Computed values

At the ωB97M-V/SMD//B3LYP-D4 level, the cleavage of the Si(OH)F-Si backbond by HF₂⁻ in water on an edge of the H-capped Si10 cage model of Si(100) (3 further explicit waters, etchant at 1 mol/L, associative path) (remark: this method missed its lab check) shows a reactant complex (RC) electronic energy relative to infinitely separated reactants of -47.5 kJ mol⁻¹, an Eel(TS1, Si-F formation) − Eel(separated reactants) of -36.2 kJ mol⁻¹, a ΔEel (separated reactants → INT1 adduct) of -67.8 kJ mol⁻¹, an E_elec of the Si–Si cleavage transition state TS2 relative to the sum of the isolated reactant energies of -35.1 kJ mol⁻¹, a relative electronic energy of the second intermediate (bond cleaved, new group at the center, separated reactants set to zero) of -36.9 kJ mol⁻¹ and a ΔE(TS3, H transfer) relative to isolated reactants of -21.9 kJ mol⁻¹.
At the PBE0-D3(BJ)//ωB97X-D3(BJ) level, gaseous HfOBr (name: bromooxohafnium) (remark: not checked against measurements) shows an ionization energy without geometry relaxation of 7.75 eV, an IE_ad of 7.62 eV, an EA_v of 1.77 eV, an electron affinity (adiabatic) of 1.82 eV and a vertical detachment energy of the anion of 1.94 eV.
According to RPBE//r2SCAN+rVV10, the reaction Cl* + H* → HCl(g) (recombinative desorption) at two neighbouring top atoms (Si-Cl and Si-H) on otherwise H-covered 4H-SiC(0001) (0.98 nm² cell) (remark: not checked against measurements; its electronic state is in doubt) has a ΔE_rxn (separated products) of 3.49 eV.
At the PBEsol on HSE06 geometries level, a B substitutional on Si (B_Si) in sinoite (Si₂N₂O) (charge +1, spin 1, about C1 symmetry, nucleus: N with 1 B at 1.65 Å and 2 Si at 1.80 to 1.82 Å, 2.66 Å from the atom with the most spin) shows an isotropic part of the nitrogen-14 hyperfine tensor of 6.70 MHz, an axial part b of the ¹⁴N hyperfine interaction (A∥ = a_iso + 2b) of 11.9 MHz, a CQ(¹⁴N) of 1.46 MHz and an atomic spin population (Voronoi partitioning) of 0.510 electrons.